Calculated properties

With r²SCAN on r²SCAN+rVV10 geometries, we obtain for an O atom (bonded to H and C, and to La of the surface; donating an H bond to O) of intact adsorbed MeOH on bare hexagonal La2O3(0001) (coverage 0.83 per nm²) (remark: at best metastable, as a reacted form is lower; a little less sure, as it converged slowly) a Bader charge of O (with the core hole, counting its charge) of -0.74 e and an adsorbate's gain of Bader electrons with the core hole (which overstates the charge transfer) of 0.18.

With r²SCAN on r²SCAN+rVV10 geometries, we obtain for a surface O atom (bonded to 3 Hf, and to Hf of the adsorbate; 1.0 Å below the adsorbate-free surface's top heavy atom) beside the adsorbed product of the step O-H* + O-Hf(OtBu)3* → (O)2Hf(OtBu)2* + tBuOH (earlier: Hf(OtBu)4 binds at O-H and loses OtBu as tBuOH) on hydroxyl-covered monoclinic HfO2(-111) with OH densities of 2.3 nm⁻² (terminal) and 2.3 nm⁻² (bridging) (coverage 0.76 per nm²) (remark: the product may have lower forms) a Bader charge of O (ground state) of -1.37 e and a Bader charge of O (with the core hole, counting its charge) of -0.83 e.